Compound, Symmetry, Theory, Enthalpy of formation [eV atom⁻¹]
Ti10C9, C2/c, r²SCAN, -1.0